## Ir4 Mo5 Ni1 in P4/mmm, no. 123
DFT-r2SCAN results
total DOS at the Fermi energy calculated with SOC: 0.63 per eV per atom

## TiFeCuSn in F-43m
DFT-r2SCAN results
total DOS at the Fermi energy calculated with SOC: 0.39 per eV per atom

## Ga2 Ni3 Te2 in R-3m, no. 166
DFT-r2SCAN results
total DOS at the Fermi energy calculated with SOC: 0.46 per eV per atom

## Al3 Hf3 Ni2 Rh1 in P-62m, no. 189
DFT-r2SCAN results
total DOS at the Fermi energy calculated with SOC: 0.50 per eV per atom
cohesive energy with SOC: 5.53 eV per atom